DFT results

Pd3BiSe (space group #74) / r2SCAN / NN Pd–Se separation 2.50 Å / NN Pd–Bi separation 2.74 Å
Ag5Au4Zn (space group #2) / r2SCAN / NN Au–Au separation 2.82 Å / NN Au–Zn separation 2.83 Å / NN Ag–Ag separation 2.84 Å / NN Ag–Au separation 2.84 Å
CaLa2Zn2 (space group #127) / r2SCAN / NN Zn–Zn separation 3.19 Å / NN La–Zn separation 3.21 Å / NN Ca–Zn separation 3.43 Å
aluminum monoselenide (AlSe) (space group #186) / r2SCAN+rVV10 / NN Al–Se separation 2.45 Å
LiLa2PdO6 (space group #14) / r2SCAN / NN Pd–O separation 1.97 Å / NN Li–O separation 2.03 Å / NN La–O separation 2.42 Å
Ba2HfTiS6 (space group #166) / r2SCAN / NN Ti–S separation 2.40 Å / NN Hf–S separation 2.47 Å / NN Ba–S separation 3.46 Å
MgRhAl2 (space group #63) / r2SCAN / NN Rh–Al separation 2.53 Å / NN Mg–Rh separation 2.67 Å
MgInGa6 (space group #123) / r2SCAN / NN Ga–Ga separation 2.93 Å / NN Mg–Ga separation 2.93 Å / NN In–Ga separation 2.99 Å
ZrAs8O18 (space group #15) / r2SCAN / NN As–O separation 1.66 Å / NN Zr–O separation 2.17 Å
Na2YOsO6 (space group #14) / r2SCAN / NN Os–O separation 1.87 Å / NN Y–O separation 2.22 Å / NN Na–O separation 2.38 Å
Zn2GeSiAs4 (space group #82) / r2SCAN / NN Si–As separation 2.37 Å / NN Ge–As separation 2.44 Å / NN Zn–As separation 2.45 Å
Sr6AuZn (space group #139) / r2SCAN / NN Sr–Au separation 3.34 Å / NN Sr–Zn separation 3.34 Å / NN Sr–Sr separation 3.65 Å